Calculated properties

Crystal & Space group & Case & Theory & Remark & Substitution energy E$_{sub}$ [eV] \\
\hline
AlScLa$_{2}$O$_{6}$ & P2$_{1}$/c & Sc-site Ca, sublattice concentration 1/4 & r2SCAN+D3(BJ)-ATM & - & 5.10 \\
Hg$_{2}$Cd$_{3}$Te$_{5}$ & Cm & Te-site Cl (next to 4 Cd), sublattice concentration 1/15 & r2SCAN & - & 0.16 \\
WNb$_{3}$Si$_{2}$C$_{6}$ & P3m1 & Si-site Ga (site 1 of 2), sublattice concentration 1/6 & PBEsol & - & 0.64 \\
Sn5Ge5Si2 & Pm & C substituting for Ge (next to 2 Ge and 2 Sn), 1 in 10 & mBEEF & doubtful: it includes the strain energy of another functional's geometry & 3.38 \\
Nb4ZnAlC2 & P-6m2 & Ta substituting for Nb (site 1 of 2), 1 in 16 & PBEsol & - & 0.00 \\
AlInLa & P31m & In-site Ge, sublattice concentration 1/9 & r2SCAN+SOC & doubtful: it includes the strain energy of another functional's geometry & 0.23 \\
Rh$_{2}$MnSc & P4/mmm & Rh-site Pt, sublattice concentration 1/16 & PBEsol & - & -0.46 \\
chalcopyrite CuGaTe2 & I-42d & Mo substituting for Cu, 1 in 16 & PBEsol & - & 3.12 \\
Ti$_{4}$LaCa$_{3}$O$_{12}$ & Pm & O-site F (site 4 of 8), sublattice concentration 1/24 & LDA & doubtful: it includes the strain energy of another functional's geometry & 0.45 \\
NiAs-type scandium monotelluride & - & Sc-site Pb, sublattice concentration 1/24 & HSE06 & - & 2.86 \\
Zn8S3Te5 & Pm & Cu substituting for Zn (site 6 of 8), 1 in 16 & HSE06 & - & 1.32 \\
ε-FeSi-type nickel monosilicide & - & Ni-site Li, sublattice concentration 1/16 & PBEsol & - & 1.11 \\
SrNbNO2 & Ima2 & Ge substituting for N, 1 in 6 & PET-OMat-S (machine-learned potential) & - & 4.82 \\
SrMgIn2Al & I-4m2 & Cd substituting for Mg, 1 in 5 & r2SCAN & - & 0.14 \\
NiIn3 & P42/mnm & Pb substituting for In (6-fold site), 1 in 24 & PBEsol & - & 0.59 \\
Co$_{2}$Y$_{5}$Si & Fmmm & Y-site Ca (5-fold site), sublattice concentration 1/20 & PET-MAD-S 1.6 (machine-learned potential) & - & 0.51 \\
InPt$_{4}$Sr & F$\bar{4}$3m & In-site Tl, sublattice concentration 1/4 & PET-OMat-S (machine-learned potential) & - & 0.35 \\
PtSi$_{3}$As$_{2}$ & P1 & Si-site Ga (site 1 of 6), sublattice concentration 1/18 & PBEsol & - & 0.46 \\
HfCrCN & Cm & Cr-site Fe, sublattice concentration 1/8 & r2SCAN & doubtful & 1.94 \\
ZrHf$_{2}$S$_{4}$Se$_{2}$ & - & Zr-site Sc in a sheet, sublattice concentration 1/4 & PBEsol & doubtful & 0.27 \\
CuY$_{3}$SiS$_{7}$ & P6$_{3}$ & S-site Sb (site 2 of 3), sublattice concentration 1/14 & r2SCAN & - & 3.89 \\
Ir$_{3}$Ru$_{3}$W$_{2}$ & P$\bar{6}$m2 & W-site Hf (site 1 of 2), sublattice concentration 1/6 & rMS-RPBEl & doubtful: it includes the strain energy of another functional's geometry & -0.65 \\
SnSi$_{4}$CGe$_{4}$ & I$\bar{4}$m2 & C-site P, sublattice concentration 1/5 & SevenNet-l3i5 (machine-learned potential) & - & -2.99 \\
Co$_{3}$ZrB$_{2}$ & R$\bar{3}$m & Zr-site Ti (site 1 of 2), sublattice concentration 1/6 & HSE06 & doubtful: it includes the strain energy of another functional's geometry & 0.25 \\
Tl2InBiBr6 & R3 & Cl substituting for Br (site 2 of 2), 1 in 18 & MS0 & doubtful: it includes the strain energy of another functional's geometry & -0.25 \\
PbMgF$_{6}$ & R$\bar{3}$ & Pb-site Sn, sublattice concentration 1/4 & r2SCAN+rVV10 & - & -3.30 \\
NbTa$_{2}$VC$_{4}$ & R$\bar{3}$m & Nb-site Cr, sublattice concentration 1/4 & r2SCAN & doubtful: the cells may be in different spin or electronic states, so their differences needn't come from the stated change & 1.41 \\
PtIr$_{5}$Mo$_{2}$ & Amm2 & Mo-site W (site 2 of 2), sublattice concentration 1/8 & HSE06 & doubtful: it includes the strain energy of another functional's geometry & -0.11 \\
kurgantaite (CaSrH$_{2}$B$_{5}$O$_{10}$Cl) & - & B-site Si (site 5 of 5), sublattice concentration 1/10 & vdW-DF-cx & doubtful: it includes the strain energy of another functional's geometry & 3.40 \\
Ti$_{2}$TaO$_{6}$ & P4$_{2}$/mnm & O-site F (site 1 of 2), sublattice concentration 1/24 & r2SCAN & - & 0.00 \\
Ti$_{5}$Se$_{4}$ & I4/m & Ti-site Mg (12-fold site), sublattice concentration 1/15 & HSE06 & - & 1.33 \\
Ag2HgSnS2Te2 & Fmm2 & Pb substituting for Ag, 1 in 8 & mBEEF & doubtful: it includes the strain energy of another functional's geometry & 0.44 \\